## (001)-oriented V₂CaO₄ surface (C222₁), CaO termination above O, from the bulk band edges
r2SCAN+U results
ionization energy: 2.71 eV